First-principles data

V3P [P42/n] by rev-vdW-DF2 → closest P-V contact 2.356 Å, closest V–V separation 2.280 Å